NbNi2Rh intermetallic (#59) | r²SCAN | 4d-projected electron count per Nb site in the occupied bands: 4.2 | centroid of the occupied Nb 4d PDOS (EF = 0): -3.27 eV | 3d-projected electron count per Ni site in the occupied bands: 8.8 | centroid of the occupied Ni 3d PDOS (EF = 0): -2.12 eV | 4d-projected electron count per Rh site in the occupied bands: 8.3 | centroid of the occupied Rh 4d PDOS (EF = 0): -3.35 eV
V3Mo2B6 (vanadium molybdenum boride) (#65) | r²SCAN | 3d-projected electron count per V site in the occupied bands: 3.9 | centroid of the occupied V 3d PDOS (EF = 0): -2.88 eV | 4d-projected electron count per Mo site in the occupied bands: 5.2 | centroid of the occupied Mo 4d PDOS (EF = 0): -3.81 eV | 2p-projected electron count per B site in the occupied bands: 2.5 | centroid of the occupied B 2p PDOS (EF = 0): -5.47 eV
Fe4Co3 (I4/mmm) | r²SCAN | 3d-projected electron count per Fe site in the occupied bands: 6.7 | centroid of the occupied Fe 3d PDOS (EF = 0): -3.31 eV | 3d-projected electron count per Co site in the occupied bands: 7.8 | centroid of the occupied Co 3d PDOS (EF = 0): -2.96 eV
Ca2Au7Ga2 intermetallic (#12) | r²SCAN | 5d-projected electron count per Au site in the occupied bands: 9.7 | centroid of the occupied Au 5d PDOS (EF = 0): -4.79 eV | 4s-projected electron count per Ga site in the occupied bands: 1.5 | centroid of the occupied Ga 4s PDOS (EF = 0): -6.69 eV | 4p-projected electron count per Ga site in the occupied bands: 2.6 | centroid of the occupied Ga 4p PDOS (EF = 0): -3.60 eV
Ba2Au intermetallic (#12) | r2SCAN+rVV10 | 5p-projected electron count per Ba site in the occupied bands: 6.0 | centroid of the occupied Ba 5p PDOS (EF = 0): -14.44 eV | 5d-projected electron count per Au site in the occupied bands: 9.8 | centroid of the occupied Au 5d PDOS (EF = 0): -4.70 eV
Ca2PdPtGe4 (calcium palladium platinum germanide) (#38) | r²SCAN | 4p-projected electron count per Ge site in the occupied bands: 3.0 | centroid of the occupied Ge 4p PDOS (EF = 0): -3.30 eV
CsAl3S5 (cesium aluminum sulfide) (#14) | r2SCAN+rVV10 | 5p-projected electron count per Cs site in the occupied bands: 6.0 | DOS-weighted average of E − E_VBM over occupied Cs 5p states: -7.06 eV | 3p-projected electron count per Al site in the occupied bands: 1.6 | 3p-projected electron count per S site in the occupied bands: 4.8 | DOS-weighted average of E − E_VBM over occupied S 3p states: -2.01 eV
K2Na2HgAs2 (potassium sodium mercury arsenide) (#166) | r2SCAN+rVV10 | 4p-projected electron count per As site in the occupied bands: 4.6 | DOS-weighted average of E − E_VBM over occupied As 4p states: -1.03 eV